{"compound": "SrIr2BeB", "space_group": "P4/mmm", "method": "DFT-PBEsol", "calculated density [g/cm3]": 9.78, "E_hull (compound itself excluded from the hull) [meV/atom]": 46, "Fermi-level density of states [per eV per atom]": 0.34}
{"compound": "Ni3P", "space_group": "Pnma", "system": "(110) surface, no spin", "method": "r²SCAN+rVV10", "E_surf [J m⁻²]": 2.04}
{"compound": "ZrSiSe", "space_group": "I4/mmm", "method": "r²SCAN+rVV10", "bulk modulus [GPa]": 62, "experiment": "ZrSiSe (tetragonal P4/nmm): bulk modulus = 80 GPa (298 K, Birch-Murnaghan fit, B0' = 16, high-pressure synchrotron XRD)"}
{"compound": "AgTe", "space_group": "P-421m", "method": "r²SCAN+D4", "magnetic moment per atom [μB per atom]": 0.00}